First-principles data

[DD-PBE0 on HSE06 geometries] monoclinic HfO2 [P21/c], La on Hf's site next to Ta on Hf's site, charge -1, spin 1/2, about C1 symmetry, nucleus: Hf with 7 O at 2.05 to 2.23 Å, 3.39 Å from the atom with the most spin (remark: hardly checked against measurements for such a metal; the isotropic part lacks core polarization): A_iso(¹⁷⁷Hf) = 22.0 MHz, ¹⁷⁷Hf dipolar HFC A_dip (A∥ = A_iso + 2A_dip) = -0.41 MHz